When LiPbAuSe2 (P2/c) is calculated with r2SCAN+rVV10, the valence-band separation E$_{v1}$ − E$_{v2}$ is 0.80 eV.
When orthorhombic C6H6AgClO4 (Cmcm) is calculated with r2SCAN+rVV10, the valence-band separation E$_{v1}$ − E$_{v2}$ is 0.00 eV.
When trigonal PbVSbO$_6$ (No. 149) is calculated with r2SCAN, the valence-band separation E$_{v1}$ − E$_{v2}$ is 1.42 eV.
When ZnICl (Cmmm) is calculated with r2SCAN+rVV10, the valence-band separation E$_{v1}$ − E$_{v2}$ is 0.18 eV.
When CeZnPN (R-3m) is calculated with r2SCAN, the valence-band separation E$_{v1}$ − E$_{v2}$ is 0.00 eV.
When rhombohedral Na$_4$HgAs$_2$ (No. 166) is calculated with r2SCAN+rVV10, the valence-band separation E$_{v1}$ − E$_{v2}$ is 0.00 eV.
When monoclinic Li$_4$BeCl$_6$ (No. 9) is calculated with r2SCAN, the valence-band separation E$_{v1}$ − E$_{v2}$ is 0.00 eV.
When rhombohedral Sn$_4$GeTe$_4$Se (No. 160) is calculated with r2SCAN+rVV10, the valence-band separation E$_{v1}$ − E$_{v2}$ is 0.40 eV.